DFT (r2SCAN) predicts that TmScGe2O7 in C2 has a mean electron mass of 0.48 electron masses.